Calculated properties

YCuAs2 [I4/mmm, tetragonal] by SevenNet-l3i5 (machine-learned potential) => lowest zone-center optical phonon frequency (negative if imaginary) -60.87 cm^-1
TiCuSn4 [P4/mcc, tetragonal] by MACE-MPA-0 (machine-learned potential) => lowest zone-center optical phonon frequency (negative if imaginary) 53.52 cm^-1
Hf4ZnInC2 [P-6m2, hexagonal] by DFT-PBEsol => lowest zone-center optical phonon frequency (negative if imaginary) 40.82 cm^-1
AlSnS2 [R-3m, rhombohedral] by MACE-MPA-0 (machine-learned potential) => lowest zone-center optical phonon frequency (negative if imaginary) 38.99 cm^-1
Y2ZnIn [P4/mmm, tetragonal] by DFT-PBEsol => lowest zone-center optical phonon frequency (negative if imaginary) 103.4 cm^-1
ordered Cd0.2Hg0.8Te [Imm2, orthorhombic] by DFT-PBEsol => lowest zone-center optical phonon frequency (negative if imaginary) 20.13 cm^-1
Ta2PtAl3 [P63/mmc] by DFT-PBEsol => lowest zone-center optical phonon frequency (negative if imaginary) 81.25 cm^-1
MnFe6Ge6 [P6/mmm] by DFT-r2SCAN (remark: doubtful) => lowest zone-center optical phonon frequency (negative if imaginary) 65.58 cm^-1
Ti5Rh4Pt [P4/mmm] by PET-OMat-S (machine-learned potential) => lowest zone-center optical phonon frequency (negative if imaginary) 42.52 cm^-1
Nb2RhCo [P4/mmm, tetragonal] by PET-OMat-S (machine-learned potential) => lowest zone-center optical phonon frequency (negative if imaginary) 108.1 cm^-1
Y3ZnGa2 [P4/mmm, tetragonal] by SevenNet-l3i5 (machine-learned potential) => lowest zone-center optical phonon frequency (negative if imaginary) 64.75 cm^-1
BaCaCu2Si2 [P-3m1, trigonal] by DFT-PBEsol => lowest zone-center optical phonon frequency (negative if imaginary) 79.26 cm^-1
ScCr2Te4 [C2/m] by DFT-PBEsol => lowest zone-center optical phonon frequency (negative if imaginary) 73.19 cm^-1
Y3PBi2 [P-3m1, trigonal] by PET-OMAD-S (machine-learned potential) => lowest zone-center optical phonon frequency (negative if imaginary) 69.15 cm^-1
MnSb2 [Pa-3] by DFT-PBEsol => lowest zone-center optical phonon frequency (negative if imaginary) 39.87 cm^-1
Cs2TeCl4Br2 [I4/mmm, tetragonal] by PET-OMAD-S (machine-learned potential) => lowest zone-center optical phonon frequency (negative if imaginary) 27.16 cm^-1
TaNiCu [P-6m2, hexagonal] by DFT-PBEsol => lowest zone-center optical phonon frequency (negative if imaginary) 95.36 cm^-1
Pb7S5Se2 [P-1] by SevenNet-l3i5 (machine-learned potential) => lowest zone-center optical phonon frequency (negative if imaginary) 15.47 cm^-1
ScPtGaAl [Cmc21] by DFT-PBEsol => lowest zone-center optical phonon frequency (negative if imaginary) 92.18 cm^-1
CoPtNi2Si5 [P3m1, trigonal] by MACE-MPA-0 (machine-learned potential) => lowest zone-center optical phonon frequency (negative if imaginary) 57.57 cm^-1
YZrPSe [R3m, rhombohedral] by PET-OMat-S (machine-learned potential) => lowest zone-center optical phonon frequency (negative if imaginary) 144.3 cm^-1
MnRhTe [F-43m, cubic] by PET-OMat-S (machine-learned potential) => lowest zone-center optical phonon frequency (negative if imaginary) 156.3 cm^-1
Bi4Sb2Se4Te5 [Cm, monoclinic] by SevenNet-0+D3(BJ) (machine-learned potential) => lowest zone-center optical phonon frequency (negative if imaginary) 27.78 cm^-1
Ti6GaN [R-3, rhombohedral] by DFT-PBEsol => lowest zone-center optical phonon frequency (negative if imaginary) 102.3 cm^-1
MgHg2S3 [Imm2, orthorhombic] by PET-MAD-S 1.6 (machine-learned potential) => lowest zone-center optical phonon frequency (negative if imaginary) 25.30 cm^-1
TaCuGe [Pnma] by PET-OMAD-S (machine-learned potential) => lowest zone-center optical phonon frequency (negative if imaginary) 59.61 cm^-1
Mn6FeCo5 [Immm, orthorhombic] by PET-OMat-S (machine-learned potential) => lowest zone-center optical phonon frequency (negative if imaginary) 148.5 cm^-1
Zr2NbIn [P4/mmm, tetragonal] by PET-OMAD-S (machine-learned potential) => lowest zone-center optical phonon frequency (negative if imaginary) 118.4 cm^-1
BiSbSeTe2 [R3m, rhombohedral] by PET-OMat-S+D3(BJ) (machine-learned potential) => lowest zone-center optical phonon frequency (negative if imaginary) 20.29 cm^-1
SrMg2Rh [Cmcm] by DFT-PBEsol => lowest zone-center optical phonon frequency (negative if imaginary) 66.67 cm^-1
Sc2FeCo3 [P63/mmc, hexagonal] by DFT-r2SCAN (remark: doubtful) => lowest zone-center optical phonon frequency (negative if imaginary) 72.03 cm^-1
Ga5NP3As [R3m] by DFT-PBEsol => lowest zone-center optical phonon frequency (negative if imaginary) 49.80 cm^-1